Calculated properties

[r2SCAN+rVV10, without spin-orbit coupling, averaged at 300 K] Ca2HfP2Br2 (R-3m): direction-averaged hole mass = 0.29 m_e
[isotropic Eliashberg theory in PBEsol] ThBi (Pm-3m): superconducting critical temperature Tc from the isotropic Eliashberg equations = 3.2 K
[r2SCAN+rVV10] cubic Laves phase CaRh2: volume per atom = 17 Å^3/atom
[r2SCAN meta-GGA] Rh2NbIn (Fm-3m): volume per atom = 16 Å^3/atom
[PBEsol, Reuss's bound at 300 K] Mo3ZnGa2B3 (Cmcm): PBEsol Reuss bulk modulus KR at 300 K = 206.4 GPa
[a learned potential, on a structure that the potential relaxed and DFT didn't] Cs2PtGe (Cmcm): V_MLIP (MLIP-relaxed geometry, not DFT-relaxed) = 48.74 Å^3/atom, energy of formation ΔEf from a machine-learned interatomic potential at the geometry optimized with that potential rather than DFT = -0.239 eV atom⁻¹, ML-potential decomposition energy (negative if stable, structure relaxed by the potential and not by DFT) = 11 meV per atom
[r2SCAN, from the Fermi surface] BiWO3 (Pm-3m): mean intraband plasma frequency = 4.76 eV
[derived from a calculation of effective masses (r2SCAN on HSE06+D3's structure, without spin-orbit coupling)] ordered SnSe0.5S0.5 (Pmn21): average in-plane hole effective mass (r2SCAN) = 0.15 m_e
[r2SCAN+rVV10] ordered BiBr1.5Cl1.5 (P312): crystallographic density Dx = 4.80 g/cm3, formation energy ΔEcp relative to the most competing phases = 12 meV per atom, E_coh = 2.69 eV atom⁻¹
[r2SCAN meta-GGA] CaSc2S4 (P21/m): calculated smallest direct band-gap energy Eg,dir = 1.20 eV
[r2SCAN meta-GGA] Sc2Be3P4 (P63mc): crystallographic density Dx = 2.85 g/cm3, E_coh = 4.59 eV atom⁻¹, electronic DOS g(EF) = 0.141 per eV per atom
[r2SCAN meta-GGA] BaPt2Al2 (I4/mmm): volume per atom = 22 Å^3/atom